NdS3Yb(100) surface (Cmcm), top layer NdS3Yb, then NdS3Yb | r2SCAN | out-of-plane displacement of outer neodymium atoms (positive away from the slab centre): -0.23 Å | out-of-plane displacement of outer ytterbium atoms (positive away from the slab centre): -0.23 Å
Fe2GaNi inverse Heusler alloy(110) surface, top layer Fe2GaNi, then Fe2GaNi | r2SCAN | out-of-plane displacement of outer nickel atoms (positive away from the slab centre): -0.11 Å | out-of-plane displacement of outer gallium atoms (positive away from the slab centre): 0.14 Å